{"formula": "AlCoCu₃Ta", "sg": "R3m, rhombohedral", "xc": "r²SCAN", "remark": "doubtful: the cell and its end members may not have kept one structure", "energy of mixing from TaAlCo4 and TaAlCu4 in the F-43m structure [meV/atom]": -42.35}